We ran r2SCAN+rVV10 on the reaction O-AlMe2* + H2O → O-AlMe(OH)* + CH4 (co-reactant's ligand exchange; following O-H* + AlMe3 → O-AlMe2* + CH4; the grafted Al is bonded to one O and one OH of the surface) on amorphous InGaZnO4 with 6.9 OH/nm² (1.16 nm² cell) (remark: one patch of a glass that a learned potential made; other bonds change too) and found that its Al-O distance at the transition state (a bond that the reaction forms) is 1.76 Å, its H-O distance at the transition state (a bond that the reaction forms) is 0.98 Å, its H-C distance at the transition state (a bond that the reaction forms) is 1.41 Å, its O-H distance at the transition state (a bond that the reaction breaks, shorter of two) is 1.25 Å, its O-H distance at the transition state (a bond that the reaction breaks, longer of two) is 1.93 Å and its Al-C distance at the transition state (a bond that the reaction breaks) is 2.12 Å.